formula  symmetry  method  result
Cs₂ReF₆  P3̄m1  r2SCAN  quadrupole coupling size (Re) 258 MHz; highest NQR line (Re) 77.4 MHz; field gradient Vzz (F) 10.6 ×10²¹ V/m²; field gradient's asymmetry (F) 0.06
ZnCr₂Se₂S₂  F4̄3m  r2SCAN  distance to the next valence band of its spin 0.00 eV
La₂RuRh₃As₄  P4̄m2  r2SCAN  electrons per atom (filled shells, Rh 4d) 8.3; band centre from the Fermi level (filled shells, Rh 4d) -3.04 eV; electrons per atom (filled shells, As 4s) 1.5; band centre from the Fermi level (filled shells, As 4s) -11.97 eV; electrons per atom (filled shells, As 4p) 3.4; band centre from the Fermi level (filled shells, As 4p) -4.34 eV
Hf₂Ru₅AlB₂  P4/mbm  r2SCAN  reflectance (450 nm) 46 %; reflectance (550 nm) 44 %; reflectance (633 nm) 41 %; reflectance (650 nm) 41 %
BaNiCo₃O₈  R3̄m  r2SCAN+U  elastic constant (C11) 201 GPa; elastic constant (C12) 38.6 GPa; elastic constant (C13) 16.8 GPa; elastic constant (C33) 136 GPa; elastic constant (C44) 17.4 GPa; elastic constant (C14) -5.2 GPa
MgAg₃In  P2₁/c  r2SCAN  resistivity times mean free path along worst axis 17.4 ×10⁻¹⁶ Ω m²
BiMnS₂Cl  Pnma  r2SCAN  electrons per atom (filled shells, Bi 6s) 1.9; band centre from the valence band top (filled shells, Bi 6s) -10.31 eV; electrons per atom (filled shells, Bi 6p) 2.2; electrons per atom (filled shells, Mn 3d) 5.3; band centre from the valence band top (filled shells, Mn 3d) -2.54 eV; electrons per atom (filled shells, S 3p) 4.8
La₃Pd₂Au  R3̄c  r2SCAN  volume 28.3 Å³/atom